Calculated properties

- Na2Cu3Se3 in Cmcm: r²SCAN+rVV10 crystal density 4.53 g/cm³, energy relative to competing phases 102 meV/atom, E_coh 3.38 eV per atom, DOS(E_F) 0.22 per eV per atom
- Y2NiBe2Si in Pmm2: DFT-r2SCAN mean atomic volume 17.2 Å³/atom
- Be3V2O8 in P-4, temperature: 300, mass of: Be, mass: 24.3: Boltzmann equation in the hybrid HSE06, with Be's mass set to 24.3 wave-like tunneling fraction of κ_L at 300 K from the HSE06 Boltzmann transport equation with one element's atomic mass altered 1.73 %, 4ph share of the total scattering rate of heat-carrying phonons at 300 K (HSE06 phonon BTE, mass substitution on one element) 5.6 %, phonon mean free path at 50% cumulative lattice thermal conductivity at 300 K (BTE, HSE06, one element's mass changed) 53.4 nm, a-axis phonon thermal conductivity κ_ph at T = 300 K from HSE06 Boltzmann transport with one element's mass artificially changed 15.18 W/(m·K), lattice thermal conductivity along the b axis at 300 K from the Boltzmann transport equation in HSE06 with the atomic mass of one element changed 15.18 W/(m·K), κ_ph parallel to c at 300 K from the Peierls–Boltzmann equation at the HSE06 level, with one element assigned a different mass 15.81 W/(m·K)
- Ga2GeAs in P-4m2: DFT-r2SCAN shear modulus μ 29 GPa, Young's modulus (Y) 76 GPa
- LaNbO4 in P2_1: DFT-r2SCAN heat of formation -3.39 eV per atom
- BNH2 in Pmma: DFT-HSE06 calculated E_g 4.15 eV
- (110) HgAl2SnP4 surface in I-4: DFT-r2SCAN (remark: may be polar) surface energy γ 0.87 J/m²
- zircon-type NbBO4, temperature: 300: Boltzmann equation in r²SCAN average κ_L at 300 K (BTE, r2SCAN) 38.46 W/(m·K), κ_lat along the lowest-conductivity axis (T = 300 K, r²SCAN) 34.6 W/(m·K), κ_L,max/κ_L,min at 300 K (r2SCAN, BTE) 1.34, r2SCAN BTE mode-averaged phonon linewidth normalized by frequency at 300 K 0.65 %, relative coherence contribution to the lattice thermal conductivity at 300 K (BTE, r2SCAN) 1.21 %
- Ag2GeTe3 in Cmc2_1: r²SCAN+rVV10 magnetization M 0.00 μB per atom
- KNiO2 in I-42d: r²SCAN+U incompressibility 65 GPa
- Na2CaSi4 in R-3m: DFT-r2SCAN phonon-limited resistivity at 300 K along the most conductive direction (r2SCAN) 21.21 micro-ohm cm
- TlScS2 in P6_3/mmc, wavelength: 248: DFT-HSE06 index of refraction at λ = 248 nm (HSE06) 2.75, birefringence Δn (λ = 248 nm, HSE06 bands) 0.177
- (211) Pu2C3-type La2C3 surface: DFT-r2SCAN surface energy γ 0.90 J/m²
- Gd2Ge2O7 in Fd-3m, (211) surface: DFT-r2SCAN VBM depth below vacuum 5.65 eV
- Sr2Pd2Al in Immm, (011) surface: DFT-r2SCAN work function Φ 2.61 eV
- Sc2SnTe3Se in R3m: r²SCAN with the gap of HSE06, with independent particles film k at 365 nm 2.71, thin-film refractive index (n) at λ = 365 nm 3.40